DFT results

At the HSEsol level, BeZn3HgTe5 (P1) (remark: doubtful: it includes the strain energy of another functional's geometry) shows an energy of mixing from BeZn4Te5 and BeHg4Te5 in the I-4 structure of 1.776 meV/atom.